First-principles data

MnTa2O6 (No. 60)
functional: r2SCAN+U
absolute value of the spin moment μS at the Mn site (SOC included): 4.12 μ_B

TlBe2CrF8 (R-3)
functional: r2SCAN+U
absolute value of the spin moment μS at the Cr site (SOC included): 2.42 μ_B
net μ_spin (SOC): 3.00 μB per formula unit

Fe3Ir (No. 225)
functional: r²SCAN
absolute value of the spin moment μS at the Ir site (SOC included): 0.88 μ_B
net μ_spin (SOC): 9.53 μB per formula unit

Li3NpS4 (No. 13)
functional: r²SCAN
absolute value of the spin moment μS at the Np site (SOC included): 2.15 μ_B

Tl2MoCl6 (I4/mmm)
functional: r2SCAN+U+rVV10
absolute value of the spin moment μS at the Mo site (SOC included): 1.42 μ_B

RbKOsCl6 (No. 149)
functional: r2SCAN+rVV10
absolute value of the spin moment μS at the Os site (SOC included): 1.10 μ_B

NiRh3Pt4 (No. 12)
functional: r²SCAN
absolute value of the spin moment μS at the Ni site (SOC included): 1.11 μ_B
absolute value of the spin moment μS at the Pt site (SOC included): 0.19 μ_B
net μ_spin (SOC): 2.76 μB per formula unit

PbNiIn2O6 (No. 146)
functional: r2SCAN+U
absolute value of the spin moment μS at the Ni site (SOC included): 1.70 μ_B

RbNaNpBr6 (No. 163)
functional: r2SCAN+U
absolute value of the spin moment μS at the Np site (SOC included): 2.84 μ_B
net μ_spin (SOC): 2.88 μB per formula unit

PuCuPF (No. 129)
functional: r²SCAN
absolute value of the spin moment μS at the Pu site (SOC included): 4.40 μ_B
net μ_spin (SOC): 4.85 μB per formula unit

TiNb4Sn (No. 65)
functional: r²SCAN
absolute value of the spin moment μS at the Ti site (SOC included): 0.62 μ_B

MnPt5P (No. 123)
functional: r²SCAN
absolute value of the spin moment μS at the Mn site (SOC included): 4.19 μ_B
absolute value of the spin moment μS at the Pt site (SOC included): 0.10 μ_B
net μ_spin (SOC): 4.67 μB per formula unit

GaCrSbO6 (P42nm)
functional: r2SCAN+U
absolute value of the spin moment μS at the Cr site (SOC included): 1.75 μ_B

CoHf3Se6 (No. 148)
functional: r²SCAN
absolute value of the spin moment μS at the Co site (SOC included): 1.86 μ_B

Ba2CuUO6 (No. 87)
functional: r²SCAN
absolute value of the spin moment μS at the Cu site (SOC included): 0.64 μ_B

CuCrIrO6 (No. 9)
functional: r2SCAN+U
absolute value of the spin moment μS at the Cu site (SOC included): 0.68 μ_B
absolute value of the spin moment μS at the Cr site (SOC included): 1.66 μ_B
absolute value of the spin moment μS at the Ir site (SOC included): 0.83 μ_B